DFT results

compound	system	theory	remark	result
AlN(10-10) with all Al on-top sites singly occupied by NH2 and all N on-top sites by H	band of the antisymmetric Mo-O stretch of O bonded to Mo (mixed with the twist of NH2 bonded to Al and Mo; one mode per cell) at the reacting site after the step N-H* + MoO2Cl2 → N-MoO2Cl* + HCl, 0.9 nm² per periodic cell	rev-vdW-DF2	not checked against measurements; the product may have lower forms	infrared intensity (per cell, field normal to the surface) 19 km/mol
In-for-Ti substitution in amorphous Ru50Ti50	averaged over the different sites	r2SCAN	a learned potential made the glass	Bader charge of In 0.05 e; Bader volume of In 17.0 Å³; magnetic moment of In 0 μB; distance from In to its nearest atom 2.66 Å
4H-SiC(000-1) with one H on each top C atom, after adsorbing 3.1 HCl per nm²	0.98 nm² slab cell	RPBE//r2SCAN+rVV10	a rebuilt layer, which a real surface needn't reach; on the hexagonally stacked one of this polytype's two terraces; r2SCAN+rVV10 missed its lab check on level shifts	shift of the vacuum level from the unmodified surface (against the potential deep in the slab) 0.88 eV
HfO2 + 3.12 at.% Be (cation basis), orthorhombic Pbca, antipolar, with 1.56% of O sites empty to balance the dopant charge	film constrained in plane to the (001) net of the polar phase, biaxially strained by 0%, own lowest-energy orientation, alloy modeled by one Hf31BeO63 SQS	r2SCAN+rVV10	not checked against measurements	energy relative to the polar Pca21 film -11.5 meV per formula unit